Computed values

Cu4Al3 in No. 71; r2SCAN (remark: without LO-TO splitting); highest-frequency Γ mode without LO–TO splitting: 365 cm-1
Ni2CuAl in I-4m2; BEEF-vdW; ρλ perpendicular to the c-axis: 11.56 10⁻¹⁶ Ω m²; ρ0λ along c: 6.220 10⁻¹⁶ Ω m²